Calculated properties

[r2SCAN+rVV10//rev-vdW-DF2] surface reaction Al(N(CH3)2)3(ads) → Al(N(CH3)2)2(ads) + N(CH3)2(ads) on IrAl(110) with mixed Al/Ir termination (remark: this method puts whole depositions too far uphill): reaction energy (each species adsorbed separately) = -0.28 eV
[rev-vdW-DF2] elementary step SiCl3OH* → SiCl2OH* + Cl* on Si-terminated MoSi2(10-11) (hexagonal phase) (remark: not checked against measurements): reaction energy (each species adsorbed separately) = -1.12 eV
[ωB97M-V//r2SCAN+rVV10] amorphous SiO2 with 4.1×10¹⁴ OH/cm², reaction O-SiH2(NHtBu)* + H2O → O-SiH2(OH)* + tBuNH2 (co-reactant's ligand exchange; following O-H* + SiH2(NHtBu)2 → O-SiH2(NHtBu)* + tBuNH2; the grafted Si is bonded to one O of the surface), 1.45 nm² surface cell (remark: not checked against measurements; one patch of a glass that a learned potential made; the by-product is still bonded): reaction energy (from the separated reactants to the adsorbed products, before desorption) = -0.40 eV, desorption energy of the gaseous product = 0.21 eV
[r2SCAN+rVV10//rev-vdW-DF2] SiClI* dissociation into SiI* and Cl* on the Si-terminated C49-TiSi2(021) surface (a < c < b) (remark: not checked against measurements): reaction energy (each species adsorbed separately) = -0.76 eV
[rev-vdW-DF2] reaction Ir(MeCp)(chd)* + O* → Ir(MeCp)* + cyclo[CH(O)CHCH2CH2CHCH]* on Ir(111), chd: 1,3-cyclohexadiene (remark: this method puts whole depositions too far uphill): reaction energy (each species adsorbed separately) = -2.58 eV
[optB88-vdW//rev-vdW-DF2] decomposition of adsorbed Al(Me-amd)I2 into adsorbed Al(Me-amd)I and one iodine adatom on the Al/Ni-terminated (110) surface of NiAl, Me-amd: N,N'-dimethylacetamidinate (remark: this method puts whole depositions too far uphill): reaction energy (each species adsorbed separately) = -0.27 eV
[RPBE//rev-vdW-DF2] the reaction CH3CHC* → CH2CHC* + H* on Si-terminated HfSi(210) (axes b < c < a) (remark: not checked against measurements): reaction energy (each species adsorbed separately) = 0.31 eV
[r2SCAN+rVV10] otherwise hydrogen-terminated Si(110) surface, reaction SiCl3* + H* → SiCl2* + HCl(g) (elimination from an adsorbed fragment; the group's Cl leaves with the other site's H, and its Si atom bonds to that site) at two bonded surface atoms (Si-SiCl3 and Si-H), 1.25 nm² supercell (remark: not checked against measurements): reaction energy (to the separated products) = 2.48 eV, reaction energy (to the adsorbed products, before desorption) = 2.30 eV, desorption energy of the gaseous product = 0.18 eV